Simulation summary

SnSe5 (#12), F interstitial (F_i) by r²SCAN+rVV10, against HSE06's band edges → donor transition level below the conduction band minimum 0.16 eV, acceptor level above the VBM 0.61 eV, energy separation between the deepest defect level and the nearest band edge 0.16 eV
In4Sn3O12 (P-1), Al on Sn's site by r²SCAN, against HSE06's band edges → donor transition level below the conduction band minimum 1.31 eV, acceptor level above the VBM 1.45 eV, energy separation between the deepest defect level and the nearest band edge 1.31 eV